First-principles data

Task: estimate the r²SCAN with HSE06 band edges result for an O self-interstitial in K₂AgSb₃O₉ in Pn3̄ (remark: further charges may be stable).
Answer: unpaired-spin count for q = +1 1 and unpaired-spin count for q = -1 1

Task: estimate the r2SCAN meta-GGA result for B2 HfOs.
Answer: density of states at the Fermi level with spin-orbit coupling 0.12 per eV per atom and cohesive energy including spin-orbit coupling 7.69 eV/atom